Computed values

[r2SCAN+rVV10] Bi₂C [P2/m, no. 10]: E_form = 0.04 eV/atom
[r2SCAN+U] CaW2O6 [Pmn21]: crystallographic density Dx = 7.36 g/cm3, E_hull (compound itself excluded from the hull) = 101 meV per atom
[r2SCAN+rVV10] Ni₄Ta₃Te₄W [P2/m, no. 10]: crystallographic density Dx = 10.55 g/cm3, E_hull (compound itself excluded from the hull) = 66 meV per atom, atomisation energy per atom = 5.56 eV/atom, N(EF) = 0.63 per eV per atom
[DFT (r2SCAN)] FO₄Sr₂V [C2/c, no. 15]: E_form = -3.32 eV/atom
[QSGW] thallium(I) orthosilicate (Tl₄SiO₄) [I4₁/a, no. 88]: lowest direct quasiparticle bandgap at the QSGW level = 4.80 eV
[DFT (r2SCAN)] GePd₂Sc [Fm3̄m, no. 225]: crystallographic density Dx = 8.58 g/cm3, atomisation energy per atom = 4.81 eV/atom, N(EF) = 0.43 per eV per atom
[DFT (r2SCAN)] Co₂HfTa(110) surface [Fm3̄m, no. 225]: E_surf = 2.35 J/m^2
[HSEsol] AuCs₄InSn₃ [P1, no. 1]: calculated direct band gap = 0.81 eV, calculated SOC-corrected band gap = 0.72 eV, crystallographic density Dx = 4.46 g/cm3, E_hull (compound itself excluded from the hull) = 49 meV per atom
[DFT (r2SCAN)] CsLiMgH4 [Cm]: E_form = -0.34 eV/atom
[r2SCAN+U] MnIr2O5 [Cc]: maximum on-site magnetic moment = 3.59 μB, μ0M = 0.45 T, absolute value of the spin polarization at EF = 17 %, FM stabilisation energy against the most favourable competing order = 5 meV per magnetic atom
[r2SCAN+rVV10] Ge₂In₂Te₅ [P1, no. 1]: calculated direct band gap = 0.14 eV
[r2SCAN+U] DyNiO₄Pt [C2, no. 5] (remark: 4f levels left out): calculated direct band gap = 0.59 eV
[DFT (r2SCAN)] Au₃HgNb₂V₁₀ [Fmm2, no. 42]: E_form = -0.05 eV/atom
[DFT (r2SCAN)] Si3N4 [Pmn21], no spin: E_form = -1.15 eV/atom [experiment: Si3N4 (phase not stated): formation enthalpy -787.8 kJ/mol (298.15 K)]
[DFT (r2SCAN)] trisodium orthoborate (Na₃BO₃) [P2₁/c, no. 14]: crystallographic density Dx = 2.54 g/cm3, E_hull (compound itself excluded from the hull) = -73 meV per atom, atomisation energy per atom = 4.70 eV/atom
[DFT (r2SCAN)] dialuminum trisulfide (Al₂S₃) [Pbcn, no. 60]: net magnetic moment μ = 0.00 Bohr magnetons per atom
[DFT (r2SCAN)] CaSn₂Zn [P4/mmm, no. 123]: E_form = -0.35 eV/atom
[r2SCAN+U] CoKO₂ [I4̄2d, no. 122]: E_form = -1.42 eV/atom
[r2SCAN+U] Cr₃O₄Sr [Pm3̄n, no. 223]: net magnetic moment μ = 0.00 Bohr magnetons per atom
[hybrid DFT (HSE06)] mercury difluoride (HgF₂) [Cmce, no. 64]: calculated band gap = 2.76 eV
[PET-OMat, harmonic, on a structure that the potential relaxed and DFT didn't] Cr₂GaNaO₄ [R3m, no. 160]: lowest Γ-point optical phonon frequency from a machine-learned potential (negative if imaginary) = 20 1/cm, highest Γ-point phonon frequency without LO-TO splitting (machine-learning potential) = 666 1/cm, MLIP-predicted frequency of the softest cell-doubling mode (negative for an unstable mode) = 8 1/cm, wavenumber of the largest imaginary mode from a machine-learned force field (written as negative, 0 if absent) = 0 1/cm, upper limit of the phonon spectrum predicted by an ML potential = 666 1/cm, average phonon frequency from a machine-learning interatomic potential = 345 1/cm
[G0W0@HSE06 with spin-orbit coupling] BiInSe₂ [R3̄m, no. 166], start: HSE06: energy margin of the topological classification (G0W0) = 0.65 eV, signed inversion gap at the G0W0 level (negative when bands are inverted) = 0.65 eV
[PET-OMat, harmonic, on a structure that the potential relaxed and DFT didn't] BaSb₂V₂ [Pmm2, no. 25]: lowest Γ-point optical phonon frequency from a machine-learned potential (negative if imaginary) = 2 1/cm, highest Γ-point phonon frequency without LO-TO splitting (machine-learning potential) = 282 1/cm, MLIP-predicted frequency of the softest cell-doubling mode (negative for an unstable mode) = -29 1/cm, wavenumber of the largest imaginary mode from a machine-learned force field (written as negative, 0 if absent) = -29 1/cm, upper limit of the phonon spectrum predicted by an ML potential = 293 1/cm
[r2SCANh] GaTiTaO6 [P42nm]: volume = 10.6 Å³ per atom